{"compound": "low-density a-InGaZnO4 (ρ = 5.24 g/cm³)", "system": "Ga atom (bonded to 4 O; 3.71 Å from the defect) at an O vacancy holding one H (charge +1; as H on metal; the missing O was bonded to 1 In and 2 Zn; nearest metals Zn at 1.8 Å, In at 2.2 Å, Zn at 2.9 Å, Ga at 3.1 Å and Ga at 3.2 Å)", "method": "LAK on r²SCAN geometries", "remark": "such values missed their lab check; a learned potential made the glass", "⁷¹Ga quadrupolar coupling constant C_Q [MHz]": 18.5}